HF/a-InGaZnO4 (coverage 7.7 nm⁻², clean starting surface), 1.16 nm² slab cell; r2SCAN+rVV10 (remark: a rebuilt layer, which a real surface needn't reach; one patch of a glass that a learned potential made); energy of the highest occupied electronic state in the slab's upper half, with the vacuum level at zero: -7.13 eV; lowest unoccupied state in the upper half of the slab, referenced to the vacuum level: -4.83 eV
wurtzite GaN with Sc on 41.7% of the cation sites, with the dopants filling adjacent basal planes in turn, stress-free, Ga28Sc20N48 cell, lowest unconstrained path found for polarization reversal in 48 formula units; PBEsol (remark: not checked against measurements); polarization reversal barrier: 67.0 meV per formula unit
Si(100)-(2×1), with one H on each dimer atom, etch step (*Si)2(*SiH)SiF + HF(g) → (*Si)2SiF2 + *SiH2 (HF breaking the Si-Si dimer bond; biaxially strained by +2%), 1.23 nm² cell; transition-state theory on RPBE//r2SCAN+rVV10 (remark: r2SCAN+rVV10 missed its lab check on barriers); common logarithm of the rate in s⁻¹ per empty site for crossing the barrier from the gas at 1 Torr and 25 °C: -19.5; common logarithm of the rate in s⁻¹ per empty site for crossing the barrier from the gas at 1 Torr and 250 °C: -9.8; common logarithm of the rate in s⁻¹ per empty site for crossing the barrier from the gas at 1 Torr and 600 °C: -4.5
dissociative electron attachment to gas-phase SnHBr2 yielding Br⁻ and SnHBr; CCSD(T)//ωB97X-D3(BJ) (remark: not checked against measurements); thermodynamic energy threshold E_thr at 0 K: -1.40 eV
polar orthorhombic (Pca21) HfO2 with Sc on 6.25% of the cation sites and compensating vacancies on 1.56% of the O sites, (001)-oriented film, ε = -1% (biaxial), one Hf30Sc2O63 special quasirandom structure, monodomain, x1 along the long cell axis, x3 along P referenced to fluorite; r2SCAN+rVV10 (remark: not checked against measurements); stiffness tensor element c44: 94 GPa; stiffness tensor element c55: 97 GPa; stiffness tensor element c66: 138 GPa
reaction Ti(N(CH3)2)(NH3)* → Ti(N(CH3)2)(NH2)* + H* on N/Ti-terminated TiN(100); r2SCAN+rVV10//rev-vdW-DF2 (remark: the same calculation in rev-vdW-DF2 missed its lab check; the barrier may be too low, as DFT didn't follow the whole path); reaction barrier measured from the adsorbed reactant: 0.38 eV
gas-phase reaction Ta(SiH3)Cl4 → Ta(SiH3)Cl3 + Cl; ωB97M-V//PBE0-D3(BJ); bond dissociation enthalpy (BDE) at 298 K: 368.6 kJ mol⁻¹; Δ_rG (298 K, 1 bar): 327 kJ mol⁻¹; Δ_rG (500 K, 1 bar): 299 kJ mol⁻¹; Δ_rG (700 K, 1 bar): 272 kJ mol⁻¹
gaseous MoCp(CO)2, name: dicarbonyl(cyclopentadienyl)molybdenum; PBE0-D3(BJ)//ωB97X-D3(BJ); quartet-state electronic energy with respect to the doublet state: 0.16 eV
reaction MoO2(OH)(g) + e⁻ → MoO2⁺(g) + OH⁻(g) + e⁻; PBE0-D3(BJ)//ωB97X-D3(BJ) (remark: not checked against measurements); thermodynamic energy threshold E_thr at 0 K: 11.87 eV
rutile-phase TiO2 containing 2 In and 2 Ta in place of Ti atoms per 8 formula units, lowest arrangement found, stress-free, space group Ima2, the ideal rutile cell's axes a ≤ b; PBEsol (remark: the same calculation in r2SCAN+rVV10 missed its lab check; undoped rutile TiO2 comes out much too soft); soft phonon frequency for polarization along a: 97 1/cm; polar soft-mode frequency ω_SM along b: 97 1/cm; soft-mode frequency along the c axis: 61 1/cm; soft-mode fraction of the ionic dielectric tensor component ε_ion,aa: 0.51; fractional soft-mode contribution to ε_ion along b: 0.51; Δε_soft/ε_ion along c: 0.11
gas-phase DI channel e⁻ + WHF3 → 2e⁻ + WF3⁺ + H; PBE0-D3(BJ)//ωB97X-D3(BJ) (remark: not checked against measurements; a ground state's spin is unsure); thermodynamic energy threshold E_thr at 0 K: 11.27 eV
wurtzite ZnO with 4.17% uncompensated vacancies on the oxygen sublattice, σ = 0, Zn48O46 supercell, monodomain; LDA (remark: not checked against measurements); stiffness tensor element c11: 214 GPa; stiffness tensor element c12: 129 GPa; stiffness tensor element c13: 110 GPa; stiffness tensor element c33: 219 GPa; stiffness tensor element c44: 39 GPa
aqueous conversion of [Sc(C4H4O6)(H2O)4]⁺ (pentagonal bipyramidal, singlet, ligand bound by 1 alcohol OH and 2 carboxyl O, protonated at alcohol O and coordinated alcohol O) to [Sc(C4H4O6)(H2O)5]⁺ (square antiprismatic, singlet, ligand bound by 1 alcohol OH and 2 carboxyl O, protonated at alcohol O and coordinated alcohol O), balanced by liquid water; ligand, in any protonation state: L-tartrate; LC-ωPBE-D3(BJ)/SMD//B3LYP-D4 with no outer waters (remark: not checked against measurements); change in standard Gibbs free energy at 25 °C: 20.5 kJ mol⁻¹
Gd,Ti-codoped m-HfO2 (P21/c), 12.5% Gd and 6.25% Ti per cation site, compensating V_O on 3.12% of O sites, fully relaxed Hf26Gd4Ti2O62 supercell, one special quasi-random structure; HSE06 on r2SCAN+rVV10 geometries (remark: not checked against measurements; the polar phase is strongly distorted); relative energy (polar Pca2_1 phase = 0): -38.4 meV per formula unit
acac ligand fragmentation (acac* → CH3C(O)CHC(CH2)O* + H*) on Ru(10-15), acac: acetylacetonate; r2SCAN+rVV10//rev-vdW-DF2 (remark: not checked against measurements); ΔE_r (each adsorbed species calculated separately): -0.43 eV
amorphous Al2O3 with 7.2 OH per nm², Mo(CO)6 adsorbed on a full inhibitor layer of hexafluoroacetylacetone (enol) (bound by Hhfac + OH* → C5HO2F6* + H2O; 2.7 per nm²), less one molecule per cell,, 1.11 nm² cell; rev-vdW-DF2//r2SCAN+rVV10 (remark: not checked against measurements; one patch of a glass that a learned potential made; the slab has a lower form); E_ads of the molecule (negative = bound): -0.35 eV
solid Ca(C14H23)2(thf) (C14H23 has SMILES CC(C)c1cc(C(C)C)c(C(C)C)[cH-]1), hypothetical molecular crystal isostructural with its strontium counterpart, space group C2/c, 2 formula units per primitive cell; rev-vdW-DF2; D_calc: 1.108 g/cc; lattice parameter (unique axis): 12.441 Å
amorphous HfO2 with 6.7×10¹⁴ OH/cm², inhibitor layer of 2,2,6,6-tetramethyl-3,5-heptanedione (enol) (bound by Hthd + OH* → C11H19O2* + H2O), in-plane cell area 1.19 nm²; ωB97M-V//r2SCAN+rVV10 (remark: r2SCAN+rVV10 missed its lab check on layers' densities and losses; one patch of a glass that a learned potential made); mean reaction energy of the molecules added between 0 and 0.8 per nm²: -1.01 eV; mean reaction energy of the molecules added between 0.8 and 1.7 per nm²: -1.09 eV; mean reaction energy of the molecules added between 1.7 and 2.5 per nm²: 1.71 eV
Ge(111) with an adlayer of H, band of the scissor of AsH2 bonded to Ge (one mode per cell) at the reacting site after the step AsH3(g) + H* → AsH2* + H2(g) (at a surface Ge atom), 1.2 nm² per periodic cell; PBEsol (remark: the product may have lower forms); ω_harm: 927 1/cm
Cu(111) (clean surface), reaction SiH2(NEt2)2 → C8H21N2Si* + H* (by C-H scission; SiH2(NEt2)2 = bis(diethylamino)silane), in-plane cell area 1.48 nm²; RPBE//r2SCAN+rVV10 (remark: not checked against measurements); reaction energy from the separated reactants to the adsorbed products: 1.49 eV
monoclinic HfO2(010) between TiN(001) electrodes with 3.7 more O per nm², N atom (bonded to 5 Ti at 1.98 to 2.35 Å; 2.5 Å from the defect's centre; in the electrode's outer plane) at interstitial N (1.7 Å into the monoclinic HfO2(010) from the electrode's outer plane) in a stack; r2SCAN ΔSCF (remark: atoms' shifts narrowly missed their lab check; one small model of the interface; includes a wider rearrangement of the stack); XPS binding energy of N 1s with respect to the Fermi level, calibrated to a single experimental line: 396.36 eV; ΔE_B(N 1s) relative to the electrode-interior average without the defect: -0.80 eV
amorphous In-Ga-Zn oxide (In:Ga:Zn = 2:2:1), O atom (of a hydroxyl; neighbours Zn at 2.07 Å (which has 4 O), In at 2.22 Å (5 O), In at 2.32 Å (6 O); H at 0.969 Å; 0.97 Å from the defect) at interstitial H (charge -1; as a hydroxyl; nearest metals Zn at 2.4 Å, Zn at 2.5 Å, In at 2.8 Å, In at 2.9 Å and In at 2.9 Å); r²SCAN (remark: not checked against measurements; a learned potential made the glass; metals trap two of the electrons, and in HSE06 such forms are almost never as stable as charge +1; includes a lasting rearrangement of the glass; without the cell's charged background, about 0.2 eV higher per unit of positive charge; with the core hole its sign may differ); initial-state chemical shift of the O 1s binding energy from its mean in the defect-free film: 0.42 eV; defect-induced initial-state shift in the O 1s binding energy of the same atom: 0.52 eV
F occupying the oxygen site in amorphous 1:1:2 In-Ga-Zn oxide, charge +1, as a fluoride ion, with F bonded to Zn at 2.07 Å, In at 2.19 Å, Zn at 2.29 Å; r²SCAN (remark: a learned potential made the glass); harmonic frequency of the defect's highest localized mode with the host clamped: 319 1/cm; AIM charge q(F) of that atom: -0.79 e
(Li, Al)-codoped w-ZnO with Li on 25% and Al on 25% of cation sites, fully relaxed Zn24Li12Al12O48 supercell, one special quasi-random structure; r2SCAN+rVV10; effective coordination number (ECN) of O: 3.6; average bond length of O: 1.885 Å